DFT results

We ran WC on TlGeI3 [Pm-3m] (remark: doubtful: the gap is so narrow that the bands may be inverted) and found that its harmonic average of the effective mass of holes over crystal directions is 0.028 mₑ.
When SrTiO3 (strontium titanate) [P4mm] ((001)-plane biaxial strain: -0.8%) is calculated with DFT (r2SCAN) (remark: doubtful), the harmonic average of the effective mass of holes over crystal directions is 1.182 mₑ.
We ran DFT-PBE on Ba2SrHf3O9 [Cmmm] (remark: doubtful) and found that its harmonic average of the effective mass of holes over crystal directions is 1.262 mₑ.
We ran DFT-PBE on SrAgSeBr [P4/nmm] and found that its harmonic average of the effective mass of holes over crystal directions is 0.548 mₑ.
We ran GLLB-SC on MgCdTe2 [R3m] ((0001)-plane biaxial strain: -1%) and found that its harmonic average of the effective mass of holes over crystal directions is 0.316 mₑ.
When rock-salt silver chloride ((111)-plane biaxial strain: +0.8%) is calculated with WC+SOC (remark: doubtful), the harmonic average of the effective mass of holes over crystal directions is 0.691 mₑ.
We ran DFT (LDA) on Os4GeSi3 [R3] ((11-20)-plane biaxial strain: +1.5%) (remark: doubtful) and found that its harmonic average of the effective mass of holes over crystal directions is 0.889 mₑ.
We ran DFT-PBE on SrGa2As2 [P21/c] ((001)-plane biaxial strain: -3%) (remark: doubtful: the k-points may have missed a band edge, or a crossing of bands) and found that its harmonic average of the effective mass of holes over crystal directions is 0.728 mₑ.
We ran SCAN on SnSiO4 [Cmmm] (+1% biaxial strain in the (001) plane) and found that its harmonic average of the effective mass of holes over crystal directions is 1.415 mₑ.
When Sc3In2N5 [I4/mmm] is calculated with DFT-PBEsol, the harmonic average of the effective mass of holes over crystal directions is 0.526 mₑ.
When KYZr2O6 [Amm2] is calculated with LAK, the harmonic average of the effective mass of holes over crystal directions is 1.707 mₑ.
When GaAlN2 [P3m1] is calculated with GLLB-SC, the harmonic average of the effective mass of holes over crystal directions is 0.776 mₑ.
We ran DFT (r2SCAN) on AgCu7O4 [P2/m] and found that its harmonic average of the effective mass of holes over crystal directions is 0.809 mₑ.
We ran DFT-PBE on MgTiO3 (magnesium titanate) [I4/mcm] (remark: doubtful) and found that its harmonic average of the effective mass of holes over crystal directions is 0.629 mₑ.
We ran DFT (r2SCAN) on Ca2ZnH6 [I4/mmm] (remark: doubtful) and found that its harmonic average of the effective mass of holes over crystal directions is 0.346 mₑ.
We ran DFT (r2SCAN) on Ga2AlPAs2 [P3m1] ((11-20)-plane biaxial strain: -1.5%) and found that its harmonic average of the effective mass of holes over crystal directions is 0.195 mₑ, its strain energy per atom is 5.403 meV per atom and its mean in-plane stress (negative in compression) is -2.664 GPa.